Calculated properties

* amorphous Si₃N₄ surface with 4.3 NH₂ nm⁻² and 4.3 NH nm⁻², H2O adsorbed on a full inhibitor layer of acetylacetone (enol) (bound by Hacac + NH2* → C5H7O2* + NH3; 3.4 per nm²), 1.16 nm² surface unit cell: transition-state theory on HSE06-D3(BJ)//r²SCAN+rVV10 (remark: r2SCAN+rVV10 missed its lab check on layers' densities and losses; one patch of a glass that a learned potential made; the slab has a lower form) Arrhenius activation energy of molecular desorption (250 °C) 0.26 eV, log10 of the rate constant of molecular desorption in s⁻¹ (150 °C) 12.2, log10 of the rate constant of molecular desorption in s⁻¹ (250 °C) 12.8
* HfO₂:Ba (3.12 cat%) in the monoclinic P21/c phase with compensating V_O on 1.56% of sites, +3% biaxial strain relative to the polar phase's (111) plane, lowest-energy orientation for this phase, one Hf₃₁BaO₆₃ SQS cell: r²SCAN+rVV10 effective coordination number of Ba 6.2, mean bond length of Ba 2.574 Å, effective coordination number of Hf 6.6, mean bond length of Hf 2.126 Å, effective coordination number of O 3.3, mean bond length of O 2.126 Å
* Mo(110) (clean surface), surface Mo atom (bonded to 10 Mo, and to C of the adsorbate; level with the adsorbate-free surface's top heavy atom; one of 2 alike) beside the adsorbed product of the step OMe* → O* + CH3* (earlier: OMe is adsorbed alone), 0.89 nm⁻² coverage: r²SCAN+rVV10 (remark: the product may have lower forms) shortest bond length Mo-Mo 2.64 Å, longest bond length Mo-Mo 3.16 Å, bond length Mo-C (to the adsorbate) 2.45 Å
* the reaction Sc(Me-amd)* + H* → Sc* + HMe-amd* on Al/Sc-terminated Al3Sc(111), HMe-amd: N,N'-dimethylacetamidine, Me-amd: N,N'-dimethylacetamidinate: r²SCAN+rVV10//rev-vdW-DF2 (remark: this method puts whole depositions too far uphill) reaction energy (each species adsorbed separately) 1.69 eV
* In-Ga-O in the amorphous phase (In:Ga at. ratio 1:1), O atom (bonded to 2 Ga; 2.83 Å from the defect) at interstitial H (charge -1; as a hydroxyl; nearest metals Ga at 2.3 Å, In at 2.5 Å, In at 2.8 Å, In at 3.1 Å and In at 3.4 Å): HSE06 on r²SCAN geometries (remark: such values missed their lab check; a learned potential made the glass; metals trap two of the electrons, and in HSE06 such forms are almost never as stable as charge +1; includes a lasting rearrangement of the glass; the sign means little, as η is near 1) quadrupole coupling C_Q of ¹⁷O -5.42 MHz
* methylated amorphous SiO₂ with 2.8 × 10¹⁴ Si-CH₃/cm² and 1.4 × 10¹⁴ OH/cm² (SiOCH model), reaction O-[C3H9Si]* + Ru(dmpd)2 → O-Ru(dmpd)* + [C3H9Si]dmpd (Ru(dmpd)2 = bis(2,4-dimethylpentadienyl)ruthenium) at a full inhibitor layer of (dimethylamino)trimethylsilane (bound by SiMe3(NMe2) + H* → SiC3H9* + C2H7N; 0.7 per nm²), 10 Pa gas pressure, 1.45 nm² cell: transition-state theory on r²SCAN+rVV10 (remark: not checked against measurements; from a constrained structure, not a true saddle; one patch of a glass that a learned potential made; the final products' energy is unknown; the slab may have a lower form; with estimated vibrations) log10 of the net rate per site in s⁻¹, ignoring competing reactions (150 °C) -28.5, log10 of the net rate per site in s⁻¹, ignoring competing reactions (250 °C) -23.3, log10 of the net rate per site in s⁻¹, ignoring competing reactions (350 °C) -19.7
* dissociation of adsorbed CH₂OH into HCHO* and H* on Si-terminated t-MoSi₂(112) (tetragonal): r²SCAN+rVV10//rev-vdW-DF2 (remark: not checked against measurements) reaction energy (each species adsorbed separately) -0.70 eV
* Pd [Fm3̄m, #225], interstitial nitrogen, a further low-energy defect structure, 6 Pd adjacent to the N atom, which lies 1.96 Å from the closest ideal Pd site: r²SCAN (remark: run without spin, though r2SCAN would give the crystal moments; rough, from a coarse k-mesh) relaxation volume 8.9 Å³
* rutile-type TiO₂ with 2 substitutional Y on the Ti sublattice and 2 interstitial Li per 8-formula-unit cell, lowest arrangement found, stress-free, space group Ima2, the ideal rutile cell's axes a ≤ b, single domain at 0 K and fixed strain: PBEsol (remark: the same calculation in r2SCAN+rVV10 missed its lab check; functionals disagree over twofold along one direction; functionals disagree on how polar it is; the cell is polar, so this may be a frozen ferroelectric's response; undoped rutile TiO2 comes out much too soft) lowest principal static permittivity 22.6, middle principal static permittivity 50.0, highest principal static permittivity 51.5
* bare Ru(0001) slab, tetrakis(ethylmethylamido)hafnium adsorbed on a full inhibitor layer of 3-hexyne (bound by hexyne → C6H9* + ½ H2; 3.2 per nm²), 10 Pa gas pressure, 1.57 nm² cell: transition-state theory on rev-vdW-DF2//r²SCAN+rVV10 (remark: not checked against measurements; with estimated vibrations) log10 of the equilibrium fractional coverage by the intact molecule, ignoring reactions (250 °C) -10.7
* gas-phase dissociation GaCl(OEt) → GaCl + OEt: r²SCAN-D4//ωB97X-D3(BJ) (remark: not checked against measurements; a structure keeps a stray imaginary mode) bond dissociation energy at 0 K 1.50 eV
* amorphous In-Ga-Zn oxide (In:Ga:Zn = 10:1:1), O atom (bonded to 2 In and 2 Zn; 3.74 Å from the defect) at an O vacancy holding one H (charge +1; as H on metal; the missing O was bonded to 2 In, 1 Ga and 1 Zn; nearest metals In at 2.1 Å, Zn at 2.2 Å, In at 2.2 Å, Ga at 2.4 Å and In at 3.6 Å): r²SCAN (remark: not checked against measurements; a learned potential made the glass; without the cell's charged background, about 0.2 eV higher per unit of positive charge; with the core hole its sign may differ) initial-state O 1s binding-energy shift (relative to its element's mean in the defect-free film) -0.51 eV, initial-state O 1s binding-energy shift (relative to the same atom without the defect) 0.03 eV